{"formula": "Nb7Au", "sg": "#123", "xc": "AM05", "DOS within ~0.2 eV of EF [states/eV per atom]": 0.871}